Simulation summary

1. freestanding (101)-oriented tetragonal Hf0.5Zr0.5O2 (P42/nmc) thin film with a thickness of 6 cation layers, indexed on a 3.6 × 3.6 × 5.2 Å cell, Hf and Zr in alternate planes, bare, 2 In for Hf and 1 O vacancy per 45 Å² cell, dopants in the second cation layer: r2SCAN+rVV10 (remark: not checked against measurements; the doped film is only metastable) doping energy per In atom, bixbyite In2O3 source and m-HfO2 sink 0.137 eV per In, change in the vacuum level difference across the slab relative to the undoped slab (surface closer to the dopants minus surface farther away) -0.96 eV